First-principles data

Within r²SCAN on r²SCAN+rVV10 geometries, an isolated slab with 6 metal-atom layers built from bulk P21/c HfO₂ in the (001) orientation (adsorbate density 1 H₂O/26 Å² on each face) (remark: not checked against measurements; sensitive to the arrangement of H) is found to have an abs. face-to-face vacuum-level offset of 0.00 eV.

an isolated slab with 6 metal-atom layers built from bulk P21/c ZrO₂ in the (100) orientation (adsorbate density 2 H₂O/28 Å² on each face) was studied in HSE06 on r²SCAN+rVV10 geometries (remark: not checked against measurements; sensitive to the arrangement of H), where its abs. face-to-face vacuum-level offset equals 0.00 eV and its ΔIP vs. bare film (bulk VBM reference, mean of both surfaces) equals -0.98 eV.